B6As5N [P31m, trigonal]
functional: r2SCAN
hole mass (harmonic mean over directions): 0.326 m_e
highest zone-centre vibration of the computed cell: 803.7 cm⁻¹
energy of mixing from BN and BAs in the P63mc structure: 226.1 meV/atom

ordered Ga0.375Al0.625As0.5P0.5 [R3m, rhombohedral]
functional: PBEsol
hole mass (harmonic mean over directions): 0.245 m_e
shear modulus (Hill average): 44.29 GPa
Young's modulus (Hill average): 111.8 GPa
elastic constant C11: 146.1 GPa
elastic constant C12: 49.22 GPa

AlB3As2P2 [Fmm2]
functional: PBEsol
hole mass (harmonic mean over directions): 0.246 m_e
highest zone-centre vibration of the computed cell: 700.6 cm⁻¹
energy of mixing from B2AsP and Al2AsP in the P-4m2 structure: 171.2 meV/atom
shear modulus (Hill average): 94.76 GPa
Young's modulus (Hill average): 227.5 GPa
Poisson's ratio (Hill average): 0.200

CsInS2 [I-4m2, tetragonal]
functional: mBJ
remark: doubtful
hole mass (harmonic mean over directions): 1.727 m_e

RaTiO3 [Pm-3m]
functional: PBEsol
remark: doubtful: two programs disagree under PBEsol
hole mass (harmonic mean over directions): 0.546 m_e

ZrTaO4F [P2221, orthorhombic]
functional: PBEsol
remark: doubtful: two programs disagree under PBEsol
hole mass (harmonic mean over directions): 2.246 m_e

Sc4La3GaO12 [P-1, triclinic]
functional: PBEsol
hole mass (harmonic mean over directions): 1.598 m_e
shear modulus (Hill average): 48.15 GPa
Young's modulus (Hill average): 129.3 GPa
Poisson's ratio (Hill average): 0.342
longitudinal speed of sound in a polycrystal: 6.171 km/s

Hf2ZrSeS5 [Cm, monoclinic]
functional: PBEsol
hole mass (harmonic mean over directions): 0.539 m_e
shear modulus (Hill average): 32.41 GPa
Young's modulus (Hill average): 79.22 GPa
highest zone-centre vibration of the computed cell: 387.9 cm⁻¹
energy of mixing from Hf2ZrS6 and Hf2ZrSe6 in the Cm structure: 0.329 meV/atom
Poisson's ratio (Hill average): 0.222

MgCd2AsClI2 [Pm, monoclinic]
functional: PBEsol
remark: doubtful
hole mass (harmonic mean over directions): 0.324 m_e

Na2LiInBr6 [R3, rhombohedral]
functional: LDA
hole mass (harmonic mean over directions): 1.339 m_e

ordered Cs1.5Na0.5AuAs0.5P0.5 [Pm, monoclinic]
functional: r2SCAN
hole mass (harmonic mean over directions): 0.734 m_e

Pb2ZnO2I2 [C2/m]
functional: r²SCAN+rVV10
hole mass (harmonic mean over directions): 0.884 m_e

YIn5O9 [Cm, monoclinic]
functional: LDA
hole mass (harmonic mean over directions): 1.285 m_e

NaLaIn2Cl6 [R3]
functional: r2SCAN
hole mass (harmonic mean over directions): 3.401 m_e

Cs3PO2S2 [Imm2, orthorhombic]
functional: r2SCAN
remark: doubtful
hole mass (harmonic mean over directions): 1.685 m_e

YTlPbI6 [P312, trigonal]
functional: r2SCAN
hole mass (harmonic mean over directions): 2.046 m_e

ordered ZrPtGe0.5Si0.5 [R3m, rhombohedral]
functional: HLE17
hole mass (harmonic mean over directions): 0.439 m_e

Cu2InGaO4 [C2/m]
functional: PBEsol
remark: doubtful
hole mass (harmonic mean over directions): 2.827 m_e

TiSiO4 [I41md, tetragonal]
functional: r²SCAN+rVV10
hole mass (harmonic mean over directions): 1.534 m_e

SrCu2GeS3Se [P1, triclinic]
functional: MS0
hole mass (harmonic mean over directions): 1.135 m_e

InBF4 [I-42m, tetragonal]
functional: r2SCAN
hole mass (harmonic mean over directions): 3.185 m_e

K2MgSiS4 [I-42m, tetragonal]
functional: r2SCAN
hole mass (harmonic mean over directions): 1.408 m_e

SrCa2O3 [P-3m1, trigonal]
functional: rSCAN
hole mass (harmonic mean over directions): 0.878 m_e

B4As3P [P-43m, cubic]
functional: PBEsol
hole mass (harmonic mean over directions): 0.251 m_e
shear modulus (Hill average): 135.4 GPa
Young's modulus (Hill average): 311.2 GPa
highest zone-centre vibration of the computed cell: 746.5 cm⁻¹
energy of mixing from BP and BAs in the F-43m structure: 10.83 meV/atom
Poisson's ratio (Hill average): 0.149

AgAuGa2Se4 [I-4, tetragonal]
functional: HISS+SOC
hole mass (harmonic mean over directions): 0.251 m_e

KNaYScTe4 [P2/m, monoclinic]
functional: TASK
hole mass (harmonic mean over directions): 0.383 m_e

ZrIrBi [F-43m, cubic]
functional: r2SCAN
hole mass (harmonic mean over directions): 0.178 m_e

GeBi2Te4 [R3m]
functional: r²SCAN+rVV10
hole mass (harmonic mean over directions): 0.290 m_e

In2ZnHfN4 [Pm]
functional: SCAN+rVV10
hole mass (harmonic mean over directions): 0.415 m_e

SbTeS [C2/m]
functional: PBEsol
hole mass (harmonic mean over directions): 0.236 m_e

SrBiBO4 [C2/m]
functional: PBEsol
hole mass (harmonic mean over directions): 2.052 m_e
shear modulus (Hill average): 25.13 GPa
Young's modulus (Hill average): 67.20 GPa
Poisson's ratio (Hill average): 0.337
longitudinal speed of sound in a polycrystal: 4.015 km/s
transverse speed of sound in a polycrystal: 1.990 km/s

Ag2GeMoN4 [I-4, tetragonal]
functional: LDA
hole mass (harmonic mean over directions): 1.171 m_e